| Crystal | Space group | System | Theory | Remark | Result |
|---|---|---|---|---|---|
| non-crystalline Ga-Zn oxide of metal composition Ga:Zn = 2:1 | - | Ga atom (bonded to 4 O; 2.51 Å from the defect) at interstitial H (charge +1; as a hydroxyl; nearest metals Zn at 2.4 Å, Ga at 2.5 Å, Ga at 2.8 Å, Ga at 2.8 Å and Ga at 2.9 Å) | r2SCAN | not checked against measurements; a learned potential made the glass; includes a lasting rearrangement of the glass; without the cell's charged background, about 0.2 eV higher per unit of positive charge; with the core hole its sign may differ | initial-state Ga 1s core-level binding energy shift relative to the Ga average in the defect-free film 0.26 eV; initial-state Ga 1s core-level shift (CLS) from the same atom's binding energy in the pristine structure 0.30 eV |
| β-PbF$_2$(111) surface | - | reaction Pb* + pyridine(g) → Pb(py)* (py = pyridine) at a top Pb atom (originally bonded to 7 F), 1.35 nm² supercell | ωB97M-V//r2SCAN+rVV10 | not checked against measurements | reaction energy of the ligand's uptake -0.62 eV |
| adsorbate-free Mo(110) | - | band of the antisymmetric deformation of CH3 bonded to three Mo (2 modes per cell) at the reacting site after the step AlMe3 → AlMe2* + Me*, 1.1 nm² surface cell | r2SCAN+rVV10 | such values missed their lab check in r2SCAN+rVV10; the product may have lower forms | intensity-weighted average harmonic wavenumber 1310 1/cm; harmonic wavenumber with deuterium substituted for hydrogen 957 1/cm |
| amorphous In-Ga-Zn oxide (In:Ga:Zn = 2:2:1) | - | O atom (of a hydroxyl; neighbours Zn at 2.02 Å (which has 4 O), In at 2.12 Å (5 O); H at 0.978 Å; 0.98 Å from the defect) at interstitial H (charge +1; as a hydroxyl; nearest metals Zn at 2.4 Å, In at 2.4 Å, Zn at 2.6 Å, Ga at 2.7 Å and Zn at 2.9 Å) | r2SCAN with a full core hole | such values missed their lab check; a learned potential made the glass | shift in the O K-edge absorption threshold with respect to the same atom without the defect 2.06 eV; O K-edge XAS centroid shift vs. the same atom in the defect-free structure 0.80 eV |
| amorphous SiO$_2$ surface at a coverage of 4.1 OH per nm² | - | N atom (in C2H8NSi; bonded to H, C and Si; accepting an H bond from O) of the adsorbed product of the step O-SiH2(NEt2)* → O-SiH2(NHEt)* + CH2=CH2 (earlier: SiH2(NEt2)2 binds at O-H and loses NEt2 as HNEt2), adsorbed at a surface density of 0.69 × 10¹⁴ per cm² | HSE06 ΔSCF on r2SCAN+rVV10 geometries | its lab check passed, but had no case like this; one small patch, and a learned potential made the glass; the surface is metastable, as it has a lower form; the product may have lower forms | binding energy E$_b$ of the nitrogen 1s level with respect to the vacuum level of the surface without adsorbates (calibrated to one measured line) 404.52 eV |
| single Si adatom on a MoTe$_2$ monolayer | - | - | PBEsol | not checked against measurements; functionals disagree on its spin | E$_b$ of the adatom relative to the free atom (negative = bound) -1.640 eV |
| monoclinic Ga$_2$O$_3$ | - | Al$_{Ga}$–Li$_{Ga}$ pair, charge +1, spin 3/2, on the Ga site with 4 O at a mean 1.84 Å and the Ga site with 6 O at a mean 2.00 Å, about C1 symmetry, nucleus: O with 2 Ga at 1.89 to 2.01 Å and 1 Li at 1.93 Å, 3.05 Å from the atom with the most spin | HSE06 | the ground state is unsure | site-projected net spin of p character (PAW sphere) 0.665 electrons |
| Σ3 (111)[1$\bar{1}$0] symmetric tilt CSL boundary in CsCl-type NiAl with Ni substituted by Mg | - | solute on the Ni site 2.6 Å away from the interface plane, boundary area of 0.57 nm² per solute atom | r2SCAN | not checked against measurements | segregation energy E$_{seg}$ (zero: solute substituting in bulk NiAl, negative: bound) -0.32 eV |
| 4H-SiC | P63mc | C on Si's site next to C on Si's site, 4H polytype, charge +1, C1 symmetry, local vibrational mode: the 2nd highest of 5 | r2SCAN | may lie within the host's longitudinal optical band | ¹²C→¹³C isotope shift of the harmonic frequency with both defect C atoms substituted -18.5 1/cm |
| HCHO* dissociation to HCO* + H* on CO/Ir(111) with 7.8 CO species/nm² | - | supercell area of 1.03 nm² | r2SCAN+rVV10//rev-vdW-DF2 | the same calculation in rev-vdW-DF2 missed its lab check on clean surfaces' barriers; the layer rearranges into a higher form than its reference, and a lower one may exist; any barrier to entering the layer is left out; the saddle is mainly another motion than the bond's breaking | saddle-point energy with respect to the gaseous reactant -0.81 eV |
| gas-phase reaction PtH(CH$_3$)(COD) + SiH$_4$ → PtH$_2$(COD) + SiH$_3$CH$_3$ | - | cod: 1,5-cyclooctadiene | ωB97M-V//ωB97X-D3(BJ) | not checked against measurements | TS enthalpy at 298 K relative to separated reactants (singlet pathway, step 1 of 2) 39.7 kJ mol⁻¹ |
| (001)-oriented silicon (2×1 surface, bare apart from the active site) | - | band of the twist of SiH2 bonded to two Ge (one mode per cell) at the reacting site before the step SiH2* → SiH* + H* (bridging neighbouring atoms of two dimers in one row (Ge and Ge)), 2.4 nm² surface cell | r2SCAN+rVV10 | - | ω$_{harm}$ 576 1/cm; harmonic wavenumber with deuterium substituted for hydrogen 410 1/cm |
| 2H-AlN | - | Cr$_{i}$, defect charge +3, spin moment 3 μ$_B$, concentration 1·10²⁰ cm⁻³, neglecting scattering by free electrons and holes | r2SCAN + T-matrix and Boltzmann transport | this method missed its lab check on dopants that give free carriers; the defect's scattering is probably a little low; leaves out scattering by the defect's spin or reorientation | κ$_L$ (⊥ c, 300 K) 150 W/(m K); phonon thermal conductivity parallel to the c-axis at T = 300 K 127 W/(m K) |
| GeSe (amorphous) | - | reaction Ge-Ge + H2S → Ge-SH + H-Ge of one molecule with one Ge-Ge bond, at one 2.5 Å bond picked for a low product and as typical, with the attacked Ge bonded to 3 Se and 1 Ge, and the leaving Ge to 4 Ge at angles of 82°, 107° and 112° to the bond | rev-vdW-DF2 on r2SCAN+rVV10 geometries | not checked against measurements; a learned potential made the glass | pre-reactive complex energy relative to the separated reactants (free molecule and empty glass) 0.83 eV |
| zinc-blende ZnS | F$\bar{4}$3m | Ti$_{Zn}$–V$_{Zn}$ pair, at the global minimum of its migration energy profile | PBEsol | a rival form or path lies close; not checked against measurements | algebraically smallest eigenvalue of P$_{ij}$, the elastic dipole tensor, in the 0 charge state (positive if the crystal expands) -2.0 eV; P$_2$ (q = 0), elastic dipole tensor eigenvalue with P$_1$ ≤ P$_2$ ≤ P$_3$ (positive for expansion) -1.9 eV; largest principal value of the elastic dipole tensor in charge state 0 (positive for lattice expansion) -1.6 eV |
| Al(CH3)2Cl adsorbed on Al-terminated RuAl(100) precovered with 11.2 CO per nm² | - | 1.07 nm² cell | r2SCAN+rVV10//rev-vdW-DF2 | the same calculation in rev-vdW-DF2 missed its lab check on clean surfaces; it binds differently on the clean surface | coverage-induced change in adsorption energy from the clean surface (positive if weaker) 1.61 eV |
| adsorbed Ag monomer at a type-B step (triangular microfacet) on Pd(111) | - | - | transition-state theory on RPBE with PBEsol's prefactor | the same calculation in r2SCAN+rVV10 missed its lab check on barriers; the slab's magnetism may be an artefact | per-path rate constant for interlayer hopping down the step at 25 °C 330000 s⁻¹; per-path rate constant for interlayer hopping down the step at 100 °C 7.3e+06 s⁻¹; per-path rate constant for interlayer hopping down the step at 250 °C 2.4e+08 s⁻¹; per-path rate constant for interlayer hopping down the step at 400 °C 1.7e+09 s⁻¹ |
| initially bare MgO(100), then modified (O replaced by 2 Cl: 0.7 per nm²) | - | recoil ejection of Cl from the surface, kick along the outward normal to the Cl atom, which has 2 Cl-Mg bonds to the surface and is outermost, 1.41 nm² cell at 0 K | r2SCAN molecular dynamics | not checked against measurements | estimated asymptotic outward kinetic energy of Cl for an initial recoil energy of 7.831 eV 2.57 eV |
| amorphous Al2O3 with 7.2 OH per nm² | - | N atom (bonded to 2 H and C, and to Al of the surface; donating an H bond to O) of intact adsorbed (3-aminopropyl)triethoxysilane, coverage 0.45 per nm² | r2SCAN ΔSCF on r2SCAN+rVV10 geometries | its lab check passed, but had no case like this; one small patch, and a learned potential made the glass; the surface is metastable, as it has a lower form | binding energy E$_b$ of the nitrogen 1s level with respect to the vacuum level of the surface without adsorbates (calibrated to one measured line) 405.23 eV |
| bromine-doped In$_2$O$_3$ (Ia-3) with [Br_O] = 1.9×10²¹ cm⁻³ (4.17% of that sublattice) | - | neutral dopants arranged periodically, fixed undoped r2SCAN cell, without spin-orbit interaction | HSE06 on r2SCAN geometries | not checked against measurements | calculated average in-gap impurity band energy relative to the VBM 0.14 eV; calculated onset of the in-gap impurity band (VBM set to zero) 0.11 eV; calculated upper edge of the in-gap impurity band relative to the VBM 0.18 eV; filling fraction of the dopant-induced band in the gap 100 %; weight of the in-gap impurity states on the Br site 16 %; degree of localisation of the in-gap impurity band on the atoms neighbouring Br 3 % |
| adsorbate-free W(110) | - | Si atom (in C5H13O2Si; bonded to 2 O and C, and to W of the surface) of reacted Si(nPr)(OMe)3 (split into C5H13O2Si (on W) and CH3O (on W)), adsorbed at a surface density of 0.67 × 10¹⁴ per cm² | r2SCAN ΔSCF on r2SCAN+rVV10 geometries | not checked against measurements; other products may be lower | core-level Si 2p3/2 binding-energy shift (relative to Si bonded to 3 O and C in gaseous Si(nPr)(OMe)3, after adding the adsorbate-free surface's work function) -1.40 eV; initial-state part of the Si 2p3/2 shift (relative to Si bonded to 3 O and C in gaseous Si(nPr)(OMe)3, after adding the adsorbate-free surface's work function) 1.51 eV; final-state (screening) part of the Si 2p3/2 shift (relative to Si bonded to 3 O and C in gaseous Si(nPr)(OMe)3, after adding the adsorbate-free surface's work function) -2.91 eV |
| bilayer of GaSe-type Ga2SSe (S-Ga-Ga-Se from the bottom) on GaS sliding from AbbA BaaB to AbbA CbbC stacking | - | atomic planes listed from the bottom, A/B/C for anions, layers strained to share one in-plane unit cell | LDA | not checked against measurements | peak interlayer shear stress (out of AbbA BaaB stacking) 294 MPa |
| interstitial hydrogen in amorphous indium gallium zinc oxide (In:Ga:Zn = 5:1:3) | - | S1 (168-atom structural model) | DD-PBE0 | a learned potential made the glass; the activation energy is too high, to judge by measurements | E$_m$ (long-range, from the deepest site), q = +1 1.20 eV |
| wurtzite Al$_{0.67}$Sc$_{0.33}$N(0001) film sandwiched between Ti-terminated TiN(111) electrodes under short-circuit conditions | - | 8 cation planes thick, ordered alloy with zigzag chains of the rarer cation, rock-salt TiN strained to fit the film, abrupt single-domain model, polarized from bottom to top, with one added N atom in the layer of cation plane 5 from the bottom, one per 55 Å², neutral cell, planes counted from the interface that the polarization points away from | r2SCAN+rVV10 | not checked against measurements; the electrode is strained by up to 5.6% | local band energy relative to E$_F$ in cation plane 1, with the defect minus without 0.07 eV; local band energy relative to E$_F$ in cation plane 2, with the defect minus without 0.32 eV; local band energy relative to E$_F$ in cation plane 3, with the defect minus without 0.52 eV; local band energy relative to E$_F$ in cation plane 4, with the defect minus without 0.64 eV; local band energy relative to E$_F$ in cation plane 5, with the defect minus without 0.83 eV; local band energy relative to E$_F$ in cation plane 6, with the defect minus without 0.48 eV |